## CsNiRhBr6 (P312)
r2SCAN+U+rVV10 results
electron DOS effective mass: 9.7 m_0
N_c at room temperature: 7.6e+20 cm^-3
energy of the next same-spin conduction band above the lowest conduction band: 0.02 eV
energy separation to the opposite-spin conduction band minimum: 0.02 eV
hole effective mass m_p*: 16 m_0
valence-band density-of-states effective mass: 16 m_0

## Ag2NiSnF8 (P2/m)
r2SCAN+U results
electron DOS effective mass: 0.56 m_0
N_c at room temperature: 1.1e+19 cm^-3
energy of the next same-spin conduction band above the lowest conduction band: 1.45 eV
hole effective mass m_p*: 9.3 m_0
valence-band density-of-states effective mass: 16 m_0
N_v at room temperature: 1.6e+21 cm^-3

## Ba6Y2Al4O15 (P2/c)
r2SCAN meta-GGA results
electron DOS effective mass: 0.68 m_0
N_c at room temperature: 1.4e+19 cm^-3
E_CB2 − E_CB1: 0.01 eV
hole effective mass m_p*: 4.7 m_0
valence-band density-of-states effective mass: 5.4 m_0
N_v at room temperature: 3.2e+20 cm^-3

## Ba5Si8O21 (C2/c)
r2SCAN meta-GGA results
electron DOS effective mass: 0.47 m_0
N_c at room temperature: 8.2e+18 cm^-3
E_CB2 − E_CB1: 0.49 eV
valence-band density-of-states effective mass: 13 m_0
N_v at room temperature: 1.2e+21 cm^-3
VB1–VB2 splitting: 0.00 eV

## ordered Cd0.75Zn0.25Br2 (R-3m)
r2SCAN+rVV10 results
electron DOS effective mass: 0.28 m_0
N_c at room temperature: 3.8e+18 cm^-3
E_CB2 − E_CB1: 0.30 eV
hole effective mass m_p*: 1.9 m_0
valence-band density-of-states effective mass: 9.8 m_0
N_v at room temperature: 7.7e+20 cm^-3

## C24H40N2Si2 (P-1)
r2SCAN+rVV10 results
electron DOS effective mass: 6.6 m_0
N_c at room temperature: 4.3e+20 cm^-3
E_CB2 − E_CB1: 0.48 eV
hole effective mass m_p*: 5.6 m_0
valence-band density-of-states effective mass: 9.9 m_0
N_v at room temperature: 7.8e+20 cm^-3

## BaSrOTe (Cmcm)
r2SCAN+rVV10 results
electron DOS effective mass: 0.93 m_0
N_c at room temperature: 2.3e+19 cm^-3
E_CB2 − E_CB1: 0.00 eV
hole effective mass m_p*: 0.53 m_0
valence-band density-of-states effective mass: 0.81 m_0
N_v at room temperature: 1.8e+19 cm^-3

## V2Si2O7 (P-1)
r2SCAN+U results
electron DOS effective mass: 17 m_0
N_c at room temperature: 1.7e+21 cm^-3
energy of the next same-spin conduction band above the lowest conduction band: 0.04 eV
hole effective mass m_p*: 8.7 m_0
valence-band density-of-states effective mass: 7.0 m_0
N_v at room temperature: 4.6e+20 cm^-3

## AgBiPdS3 (P2_12_12_1)
r2SCAN meta-GGA results
electron DOS effective mass: 1.3 m_0
N_c at room temperature: 3.8e+19 cm^-3
E_CB2 − E_CB1: 0.23 eV
hole effective mass m_p*: 1.5 m_0
valence-band density-of-states effective mass: 2.8 m_0
N_v at room temperature: 1.2e+20 cm^-3

## B5H11 (P21/c)
r2SCAN+rVV10 results
electron DOS effective mass: 5.1 m_0
N_c at room temperature: 2.9e+20 cm^-3
E_CB2 − E_CB1: 0.00 eV
hole effective mass m_p*: 3.4 m_0
valence-band density-of-states effective mass: 3.4 m_0
N_v at room temperature: 1.6e+20 cm^-3

## AcSbO2Se (Cmcm)
r2SCAN meta-GGA results
electron DOS effective mass: 0.77 m_0
N_c at room temperature: 1.7e+19 cm^-3
E_CB2 − E_CB1: 0.81 eV
hole effective mass m_p*: 1.1 m_0
valence-band density-of-states effective mass: 6.3 m_0
N_v at room temperature: 3.9e+20 cm^-3

## BaGeN2 (Cmce)
r2SCAN meta-GGA results
electron DOS effective mass: 0.36 m_0
N_c at room temperature: 5.4e+18 cm^-3
E_CB2 − E_CB1: 0.49 eV
hole effective mass m_p*: 1.4 m_0
valence-band density-of-states effective mass: 2.1 m_0
N_v at room temperature: 7.5e+19 cm^-3